First-principles data

rutile TiO2 in P42/mnm, vacancy of O, charge +1, spin 1/2, about Cs symmetry, nucleus: Ti with 6 O at 1.99 to 2.05 Å, with the most spin; PBEsol on HSE06 geometries (remark: hardly checked against measurements for such a metal; the defect's images may have set the spin's place; its structure isn't quite that of the measured centre; the orbital term is left out, and may be large); ⁴⁷Ti anisotropic hyperfine coupling b (A∥ = a + 2b) 6.81 MHz